{"formula": "InGaZnO4 in the amorphous phase", "case": "O atom (of a hydroxyl; neighbours Zn at 2.00 Å (which has 4 O), In at 2.17 Å (5 O); H at 0.970 Å; 0.97 Å from the defect) at interstitial H (charge +1; as a hydroxyl; nearest metals Zn at 2.4 Å, Ga at 2.5 Å, In at 2.8 Å, In at 2.9 Å and Zn at 2.9 Å)", "xc": "HSE06 ΔSCF on r2SCAN geometries", "remark": "a learned potential made the glass; includes a lasting rearrangement of the glass; without the cell's charged background, about 0.2 eV higher per unit of positive charge", "E_B(O 1s) − ⟨E_B(O 1s, defect-free film)⟩ [eV]": 1.32}